Computed values

Compound & Case & Functional & Remark & Log10 of the net rate per site in s⁻¹, ignoring competing reactions (150 °C) & Log10 of the net rate per site in s⁻¹, ignoring competing reactions (250 °C) & Log10 of the net rate per site in s⁻¹, ignoring competing reactions (350 °C) \\
\hline
amorphous SiO2 film surface with an areal OH density of 4.1/nm² & reaction Ru(PhEt)(Et-chd) → Ru(PhEt)* + Et-chd (Ru(PhEt)(Et-chd) = (1-ethyl-1,4-cyclohexadiene)(ethylbenzene)ruthenium) at a full inhibitor layer of bis(dimethylamino)dimethylsilane (bound by SiMe2(NMe2)2 + H* → SiC4H12N* + C2H7N; 2.1 per nm²), 1.45 nm² supercell, gas pressure 10 Pa & transition-state theory on HSE06-D3(BJ)//r2SCAN+rVV10 & not checked against measurements; a spectator ligand has slipped on or left its metal; from a constrained structure, not a true saddle; one patch of a glass that a learned potential made; other bonds change too; the slab has a lower form; the true top may be higher; with estimated vibrations & -28.1 & -23.2 & -19.8 \\